| crystal | symmetry | system | theory | remark | result |
|---|---|---|---|---|---|
| monoclinic FeRbSe2 | C2/c, no. 15 | phosphorus incorporated on the selenium sublattice (P(Se)), 1 in every 16 substituted | SCAN0 | doubtful: the run may have ended in a false, metastable or unconverged electronic or spin state | calculated max. energy gap near EF 1.569 eV; calculated energy gap between occupied and unoccupied states 0.000 eV |
| trigonal F6IrK2 | P-3m1, no. 164 | neutral fluorine monovacancy (V(F)), 27-atom simulation cell | HSE | doubtful | calculated max. energy gap near EF 1.761 eV |
| trigonal Cd3Mg3Se4Te2 | P3m1, no. 156 | - | HSE | - | calculated max. energy gap near EF 1.422 eV; calculated energy gap between occupied and unoccupied states 1.422 eV |
| monoclinic AgInO8Se2 | C2/m, no. 12 | - | evGW0@PBEsol | - | calculated max. energy gap near EF 4.125 eV; calculated energy gap between occupied and unoccupied states 4.125 eV |